We ran r2SCAN+rVV10 on CoH4C6O3 (P-1) and found that its m*_h (14° off [011]) is 8.6 mₑ and its hole effective mass at 25 degrees from the crystallographic a direction is 44 mₑ.

When TlHg5Cl11 (C2/m) is calculated with r2SCAN+rVV10, the c-axis hole mass m_h,c is 0.38 mₑ.

When Ba2IBrF2 (P4mm) is calculated with r2SCAN+rVV10, the in-plane (ab) hole effective mass is 1.6 mₑ and the c-axis hole mass m_h,c is 18 mₑ.

We ran r2SCAN+rVV10 on Cs2NaSe2 (C2/m) and found that its hole effective mass at 4 degrees from the crystallographic a direction is 1.6 mₑ, its m_h* (∥ b) is 7.5 mₑ and its effective hole mass along a direction tilted 4° from the normal to the a–b plane is 23 mₑ.

When Ba5(BO3)3F (Pnma) is calculated with r2SCAN meta-GGA, the c-axis hole mass m_h,c is 3.4 mₑ, the m_h* (∥ b) is 8.7 mₑ and the hole eff. mass (a direction) is 20 mₑ.

When CsTl2TaO4 (Imm2) is calculated with r2SCAN meta-GGA, the m_h* (∥ b) is 0.92 mₑ, the hole eff. mass (a direction) is 3.3 mₑ and the c-axis hole mass m_h,c is 5.6 mₑ.

We ran r2SCAN+rVV10 on NaClO2·3H2O (P-1) and found that its effective hole mass at 15 degrees from the direction perpendicular to the a–c plane is 4.3 mₑ, its m*_h (15° off [10−1]) is 8.1 mₑ and its hole effective mass at 22 degrees from the crystallographic a direction is 32 mₑ.

We ran r2SCAN meta-GGA on RbHgGaF6 (P312) and found that its in-plane (ab) hole effective mass is 17 mₑ.

When YTcO4Br (C2/m) is calculated with r2SCAN meta-GGA, the hole eff. mass (a direction) is 22 mₑ and the m_h* (∥ b) is 26 mₑ.

When C12H14N2O3S3 (P-1) is calculated with r2SCAN+rVV10, the m*_h (23° off [110]) is 2.5 mₑ, the m*_h (6° off [1−10]) is 3.5 mₑ and the effective hole mass along a direction tilted 8° from the normal to the a–b plane is 20 mₑ.

We ran r2SCAN+rVV10 on Li2UAt6 (P-31m) and found that its in-plane (ab) hole effective mass is 6.8 mₑ and its c-axis hole mass m_h,c is 2.7 mₑ.

We ran r2SCAN+rVV10 on C36H36N2O3Zn (C2) and found that its m*_h (2° off [10−1]) is 8.4 mₑ, its m*_h (17° off [101]) is 19 mₑ and its m_h* (∥ b) is 39 mₑ.

When Rb2PtTeSe (Imm2) is calculated with r2SCAN+rVV10, the hole eff. mass (a direction) is 0.57 mₑ, the c-axis hole mass m_h,c is 1.7 mₑ and the m_h* (∥ b) is 18 mₑ.

When C16H18Br2N2Zn (P21/m) is calculated with r2SCAN+rVV10, the m_h* (∥ b) is 0.45 mₑ and the hole eff. mass (a direction) is 44 mₑ.

When C9H14Br2O2 (P-1) is calculated with r2SCAN+rVV10, the effective hole mass along a direction tilted 9° from the normal to the a–b plane is 8.9 mₑ, the effective hole mass at 20 degrees from the direction perpendicular to the a–c plane is 18 mₑ and the hole effective mass at 15 degrees from the crystallographic a direction is 39 mₑ.

We ran r2SCAN+rVV10 on RbLiCeCl6 (P-31c) and found that its in-plane (ab) hole effective mass is 21 mₑ and its c-axis hole mass m_h,c is 25 mₑ.

When AgCrSe2 (P-3m1) is calculated with r2SCAN meta-GGA, the in-plane (ab) hole effective mass is 0.91 mₑ and the c-axis hole mass m_h,c is 0.51 mₑ.

When Mg2I3Br (C2/m) is calculated with r2SCAN+rVV10, the m_h* (∥ b) is 0.37 mₑ, the hole eff. mass (a direction) is 2.3 mₑ and the m_h* (⊥ ab plane) is 30 mₑ.

We ran r2SCAN meta-GGA on Cs2HgPdF6 (I4/mmm) and found that its in-plane (ab) hole effective mass is 4.4 mₑ and its c-axis hole mass m_h,c is 3.0 mₑ.

When SrB2O2(OH)4 (C2/c) is calculated with r2SCAN meta-GGA, the c-axis hole mass m_h,c is 2.5 mₑ, the m_h* (∥ b) is 4.2 mₑ and the hole eff. mass (a direction) is 14 mₑ.

We ran r2SCAN+U on Co2O(AsO4) (Pnnm) and found that its m_h* (∥ b) is 0.42 mₑ, its c-axis hole mass m_h,c is 6.4 mₑ and its hole eff. mass (a direction) is 44 mₑ.

When Cs3ZnI5 (Pnma) is calculated with r2SCAN+rVV10, the c-axis hole mass m_h,c is 1.5 mₑ, the hole eff. mass (a direction) is 5.2 mₑ and the m_h* (∥ b) is 7.4 mₑ.

We ran r2SCAN+U on Ba2BiFeO5 (Cmc21) and found that its hole eff. mass (a direction) is 2.8 mₑ, its c-axis hole mass m_h,c is 7.4 mₑ and its m_h* (∥ b) is 26 mₑ.

We ran r2SCAN meta-GGA on V4Co5As5 (I-4) and found that its in-plane (ab) hole effective mass is 9.5 mₑ and its c-axis hole mass m_h,c is 2.2 mₑ.

When Ta3Br7 (Cmce) is calculated with r2SCAN+rVV10, the m_h* (∥ b) is 7.6 mₑ, the hole eff. mass (a direction) is 9.3 mₑ and the c-axis hole mass m_h,c is 13 mₑ.

We ran r2SCAN meta-GGA on BaLu2O4 (Cmcm) and found that its c-axis hole mass m_h,c is 2.3 mₑ, its hole eff. mass (a direction) is 4.8 mₑ and its m_h* (∥ b) is 19 mₑ.

When Ca2YbRuO6 (P21/c) is calculated with r2SCAN meta-GGA, the m_h* (∥ b) is 2.7 mₑ, the hole effective mass at 2 degrees from the crystallographic a direction is 3.7 mₑ and the effective hole mass along a direction tilted 2° from the normal to the a–b plane is 8.4 mₑ.

We ran r2SCAN meta-GGA on Li3ScF6 (P-3c1) and found that its in-plane (ab) hole effective mass is 28 mₑ and its c-axis hole mass m_h,c is 7.4 mₑ.

When RbCaVS4 (P21/m) is calculated with r2SCAN+rVV10, the m_h* (∥ b) is 0.51 mₑ, the hole effective mass at 5 degrees from the crystallographic a direction is 2.2 mₑ and the effective hole mass along a direction tilted 5° from the normal to the a–b plane is 24 mₑ.

When C8H6O5Zn (Pca21) is calculated with r2SCAN+rVV10, the hole eff. mass (a direction) is 2.5 mₑ and the m_h* (∥ b) is 21 mₑ.

When NaCd2InTe4 (I-42m) is calculated with r2SCAN+rVV10, the in-plane (ab) hole effective mass is 0.76 mₑ and the c-axis hole mass m_h,c is 0.54 mₑ.

We ran r2SCAN meta-GGA on MgInRhO4 (P4122) and found that its in-plane (ab) hole effective mass is 2.6 mₑ and its c-axis hole mass m_h,c is 4.8 mₑ.